reaction hfac* + O* → CF3C(O)CC(CF3)O* + OH* on Rh(111), hfac: hexafluoroacetylacetonate by harmonic transition-state theory on optB88-vdW//rev-vdW-DF2 (remark: the same calculation in rev-vdW-DF2 missed its lab check on barriers) => log10 of the site-normalized forward rate constant in s⁻¹ at unit coverages, 200 °C -0.2, log10 of the site-normalized forward rate constant in s⁻¹ at unit coverages, 300 °C 2.2, log10 of the site-normalized forward rate constant in s⁻¹ at unit coverages, 400 °C 4.0, log10 of the reverse rate constant in s⁻¹ at 300 °C, per site at unit coverages 5.3
breakdown of CH3C(CH2)(CH3)N already adsorbed on molybdenum (110) into CH3C(CH3)N* and CH2* by harmonic transition-state theory on rev-vdW-DF2 (remark: this method missed its lab check on barriers) => lg(k_fwd/s⁻¹) at 200 °C 8.3, lg(k_fwd/s⁻¹) at 300 °C 9.2, lg(k_fwd/s⁻¹) at 400 °C 9.9, log10 of the reverse rate constant in s⁻¹ at 300 °C, per site at unit coverages 4.8
surface reaction CH3C(ads) + O(ads) → CH2C(ads) + OH(ads) on Ru(0001) by harmonic transition-state theory on r²SCAN+rVV10//rev-vdW-DF2 (remark: the same calculation in rev-vdW-DF2 missed its lab check on barriers) => log10 of the site-normalized forward rate constant in s⁻¹ at unit coverages, 200 °C -4.3, log10 of the site-normalized forward rate constant in s⁻¹ at unit coverages, 300 °C -1.4, log10 of the site-normalized forward rate constant in s⁻¹ at unit coverages, 400 °C 0.6, log10 of the reverse rate constant in s⁻¹ at 300 °C, per site at unit coverages 4.4
bond scission of adsorbed SiHCl that gives SiH* and Cl* on iridium (111) by harmonic transition-state theory on r²SCAN+rVV10//rev-vdW-DF2 (remark: the same calculation in rev-vdW-DF2 missed its lab check on barriers) => lg(k_fwd/s⁻¹) at 200 °C 11.1, lg(k_fwd/s⁻¹) at 300 °C 11.4, lg(k_fwd/s⁻¹) at 400 °C 11.6, log10 of the reverse rate constant in s⁻¹ at 300 °C, per site at unit coverages 8.6